[PET-OMat-S (machine-learned potential)] Ni6InPdSn3Sb [Pmm2]: E_form = -0.2 eV per atom
[r²SCAN] Hf4AuSnN2 [P-6m2]: E_form = -1.2 eV per atom
[GGA-PBEsol] ordered ZnSn0.25Si0.25Ge0.5P2 [Cm]: E_form = -0.1 eV per atom
[PBEsol+D3] InGa4Bi [P6/mmm] (remark: doubtful: it includes the strain energy of another functional's geometry): E_form = 0.1 eV per atom